Simulation summary

Compound  Space group  System  Theory  Calculated widest gap near the Fermi level [eV]  Calculated gap between filled and empty levels [eV]  measured
2H-gallium arsenide  -  -  DD-PBE0  1.065  1.065  GaAs (F-43m): band gap 1.35 eV (direct)
Sb2Se3 (antimony selenide)  -  sulfur replacing selenium (site 1 of 2) in a sheet, 1 in 18  LDA  0.995  0.995  -
ZnBa2O3  C2/c, no. 15  -  r2SCANh  4.266  4.266  -
Cu2CaSrAs2  P-3m1, no. 164  neutral missing copper atom, 24-atom cell  HSE06  0.480  0.000  -
Y4Se5Te  C2/m  neutral Te-on-Se antisite (site 2 of 3), 30-atom cell  HSEsol  0.739  0.739  -
ZrY2O5  C2/c, no. 15  -  optPBE-vdW  4.375  4.375  -
CuInHfSe4  Imma  Cd substituting for Cu, 1 in 4  HSE06  0.803  0.000  -
ZnMg5O6  P4/mmm, no. 123  -  DSH  6.728  6.728  -